DFT results

We ran rev-vdW-DF2//r²SCAN+rVV10 on the etch step *HfF3 + HF(g) → *HfF3-F + H (on 1 O) (HF splitting its H-F bond; once the site has reacted with 3 HF) on a-HfO₂ surface, no adsorbates (1.19 nm² cell) (remark: not checked against measurements; one patch of a glass that a learned potential made; other bonds change too; the product isn't quite the equation's) and found that its reaction energy relative to the separated reactants is -0.41 eV.

We ran LAK on r²SCAN geometries on an O atom (bonded to 2 In and 1 Ga at 1.92 to 2.14 Å) in low-density a-InGaZnO₄ (ρ = 5.53 g/cm³) (defect-free, quenched sample 4) (remark: such values missed their lab check; a learned potential made the glass) and found that its nuclear quadrupole coupling constant C_Q of ¹⁷O is 4.31 MHz.

We ran r²SCAN+rVV10//rev-vdW-DF2 on the reaction Co(iPr-amd)2* + H* → Co(iPr-amd)* + HiPr-amd* on Co(0001) (HiPr-amd: N,N'-diisopropylacetamidine, iPr-amd: N,N'-diisopropylacetamidinate) (remark: the same calculation in rev-vdW-DF2 missed its lab check; its magnetic state may differ from rev-vdW-DF2's; the saddle is only one stage's, and another may be higher; the barrier may be far too high, as the path may not begin at the reactant's lowest pose; DFT didn't follow the whole path) and found that its ΔE‡ from the separately adsorbed reactants is 2.89 eV.

We ran rev-vdW-DF2 on the Al-terminated Al₃Ti(110) surface with one Al atom at 5.4 Å depth replaced by Br and found that its h_Br above the clean-surface top atomic plane is -5.28 Å, its deviation of the bromine atom from the regular lattice position is 0.07 Å, its nearest-neighbor Br–Ti distance is 2.79 Å, its nearest-neighbor Br–Al distance is 2.80 Å, its Bader charge on Br is -0.98 e and its maximum atomic displacement d_max in the host is 0.22 Å.

When the gas-phase protolysis Rh(C2H4)2(acac) + HCOOH → Rh(C2H4)2(HCOO) + Hacac (Hacac: acetylacetone (enol), acac: acetylacetonate) is calculated with transition-state theory with Eckart tunneling on PBE0-D3(BJ)//ωB97X-D3(BJ) (remark: the same calculation in ωB97M-V missed its lab check on rates), the log10 of the high-pressure-limit rate constant (cm³ molecule⁻¹ s⁻¹) at 100 °C is -14.3, the log10 of the high-pressure-limit rate constant (cm³ molecule⁻¹ s⁻¹) at 200 °C is -14.1, the log10 of the high-pressure-limit rate constant (cm³ molecule⁻¹ s⁻¹) at 300 °C is -14.1 and the log10 of the high-pressure-limit rate constant (cm³ molecule⁻¹ s⁻¹) at 400 °C is -14.1.

We ran PBE0-D3(BJ) on the gas-phase reaction SnH2(thf) → SnH2 + THF (thf: tetrahydrofuran) and found that its d(Sn-O) to the leaving ligand in the reactant is 2.344 Å, its overall Wiberg-Mayer bond order between the leaving ligand and the rest of the complex is 0.31, its relaxed force constant of the bond that breaks is 62 N/m, its Σq_Bader over the atoms of the leaving ligand, reactant state is 0.04 e and its electronic dissociation energy to frozen fragments is 81 kJ/mol.

We ran r²SCAN+rVV10 on the reaction Si-C + HF → Si-F + H-C of one molecule with one Si-C bond in amorphous SiBCN with 8% H (modelled as Si28B24N54C8H10) (at one 1.77 Å bond picked for a low product, with the attacked Si bonded to 2 N and 1 C, and the leaving C to 1 B and 2 Si at angles of 110° and 117° to the bond, before the molecule comes) (remark: the glass is a bond-switching model) and found that its net charge on the attacked Si by Bader partitioning is 2.78 e and its q_Bader(leaving C) is -2.62 e.

We ran optB88-vdW//rev-vdW-DF2 on the elementary step MoO(C₂H₄)Cl₃* + * → MoOCl₃* + C₂H₄* on Mo(110) (remark: the same calculation in rev-vdW-DF2 missed its lab check; only an estimate, as no saddle converged) and found that its barrier height from the adsorbed reactant to the transition state is 1.13 eV.

When W solute at the Σ5(310)[001] STGB in fcc Rh (one solute atom per 0.91 nm²) is calculated with RPBE (remark: only its sign in r2SCAN was checked against measurements), the Δ(2γ_int) per solute atom in the Rice-Wang model, solute at its most stable site on either fracture surface (negative = embrittling) is -0.14 eV.

When a surface Al atom (bonded to 6 Ru and 3 Al, and to F of the adsorbate; level with the adsorbate-free surface's top heavy atom; one of 3 alike) beside reacted SF4 (split into FS (on Ru), F (on Al) and 2 × F (on Al and Ru)) on bare (110) face of RuAl (coverage 1.00 per nm²) is calculated with r²SCAN ΔSCF on r²SCAN+rVV10 geometries (remark: its lab check passed, but had no case like this; its calibration, in a metal, may not carry over; other products may be lower), the Al 2p3/2 XPS peak position on a Fermi-referenced binding-energy scale calibrated with one measured line is 72.61 eV.

We ran rev-vdW-DF2//r²SCAN+rVV10 on MoO2Cl2 adsorbed on a full inhibitor layer of trimethoxy(propyl)silane (bound by Si(nPr)(OMe)3 → SiC5H13O2* + CH2O* + ½ H2; 2.0 per nm²) on bare W(110) (1.48 nm² cell) (remark: not checked against measurements; the adsorbed precursor is ionized, so this holds only at about one per cell; the reference layer relaxed to a lower form) and found that its molecular adsorption energy (negative if bound) is -1.04 eV.

We ran optB88-vdW//rev-vdW-DF2 on the reaction Ru(cymene)(chd)(g) + (CH3)3CNH2(g) → Ru(s) + C6H6(g) + 13/2 C2H4(g) + HCN(g) (chd: 1,3-cyclohexadiene, cymene: p-cymene) (remark: this method missed its lab check, putting depositions too far uphill) and found that its electronic contribution to the reaction energy is 5.99 eV, its free energy of reaction, ΔG_r, at 200 °C and a partial pressure of 1 bar for each gas is 0.21 eV, its free energy of reaction, ΔG_r, at 300 °C and a partial pressure of 1 bar for each gas is -0.87 eV and its free energy of reaction, ΔG_r, at 400 °C and a partial pressure of 1 bar for each gas is -1.93 eV.

We ran HSE06 on r²SCAN geometries on a Ga atom (bonded to 4 O; 3.40 Å from the defect) at interstitial H (charge -1; as H on metal; nearest metals Ga at 1.5 Å, Ga at 2.3 Å, Ga at 3.0 Å, Ga at 3.4 Å and Ga at 3.5 Å) in non-crystalline Ga₂O₃ (remark: such values missed their lab check; a learned potential made the glass; usually not the lowest form at this charge; includes a lasting rearrangement of the glass; the sign means little, as η is near 1) and found that its ⁷¹Ga quadrupolar coupling constant C_Q is 9.3 MHz.

We ran scalar-relativistic PBE0 on the isolated neutral Ni–Pt diatomic system (lowest electronic state found, relative to the separate atoms) (remark: not checked against measurements; lacks spin-orbit coupling, which matters here) and found that its interaction energy ΔE_int at 1.6 Å is 5.995 eV, its interaction energy ΔE_int at 1.8 Å is -0.068 eV and its interaction energy ΔE_int at 2 Å is -2.152 eV.

We ran DFT-r2SCAN on Os on Zn's site in wurtzite ZnO (P63mc) (charge +2) and found that its mean Bader charge per atom for 3 O atoms lying 1.9 Å from the defect center is -1.12 e, its q_Bader(O) for one atom 2.1 Å from the defect center is -1.19 e, its q_Bader(O) for one atom 2.2 Å from the defect center is -1.21 e, its mean Bader charge per atom for 2 Zn atoms lying 3.0 Å from the defect center is 1.27 e, its q_Bader(Zn) for one atom 3.1 Å from the defect center is 1.27 e and its mean Bader charge per atom for 7 Zn atoms lying 3.4 Å from the defect center is 1.28 e.

We ran RPBE//rev-vdW-DF2 on the reaction Nb(N(CH3)2)2* → Nb(CH3NCH2)(N(CH3)2)* + H* on Si-terminated NbSi2(10-12) and found that its barrier height from the adsorbed reactant to the transition state is 1.16 eV.

When NH₃ on TiN(111) with θ(O) = 1 ML in the next N lattice positions and θ(H) = 1/3 ML on top of the O (coverage 1.08 per nm², intact) is calculated with RPA@PBEsol//r²SCAN+rVV10 (remark: not checked against measurements; an idealized termination), the adsorbate binding energy E_b (more negative = stronger binding) is -0.58 eV.

When the reaction CH3CHCH2* → CH3CHCH* + H* on Ni(111) is calculated with RPBE//rev-vdW-DF2 (remark: not checked against measurements), the ΔE of reaction with adsorbates at infinite separation is 0.00 eV.

When gaseous Co(CO)(NO)(PF3) (name: carbonyl(nitrosyl)(trifluorophosphine)cobalt) is calculated with ωB97X-D3(BJ), the Hirshfeld charge on Co is 0.05 e, the Hirshfeld partial charge on the carbonyl (CO) ligand is 0.01 e, the Hirshfeld charge on the nitrosyl ligand is -0.15 e and the Hirshfeld charge on the PF3 ligand is 0.08 e.

When Ta(110) under 3% of biaxial tension is calculated with RPBE, the E_vac − E_F is 4.53 eV.

We ran ωB97M-V//ωB97X-D3(BJ) on the electron-impact fragmentation of BBr₃ gas into the cation BBr₂⁺ and the atomic anion Br⁻ (remark: not checked against measurements) and found that its thermodynamic threshold energy at 0 K is 8.03 eV.

We ran ωB97M-V on the gas-phase reaction BH3 → BH + H2 (remark: this method missed its lab check on main-group barriers) and found that its single-step activation enthalpy at 298 K is 354.2 kJ/mol and its activation entropy of an individual reaction step at 298 K and 1 bar is 23 J/(mol K).

When interstitial lithium at an extrinsic stacking fault (ESF) on the (111) plane of cubic Si (Fd-3m) (charge +1) is calculated with HSE06 on r²SCAN geometries (VASP) (remark: not checked against measurements), the segregation energy at the most favorable site in or next to the fault (negative if bound) is -0.122 eV.

When an O atom (bonded to 3 Ga; 3.72 Å from the defect) at an O vacancy (charge 0; the missing O was bonded to 1 In and 2 Ga; nearest metals Ga at 1.5 Å, Ga at 1.6 Å, In at 2.7 Å, Zn at 3.3 Å and In at 3.5 Å) in amorphous In-Ga-Zn-O (In:Ga:Zn = 1:3:2) is calculated with HSE06 on r²SCAN geometries (remark: such values missed their lab check; a learned potential made the glass), the nuclear quadrupole coupling constant C_Q of ¹⁷O is 5.39 MHz.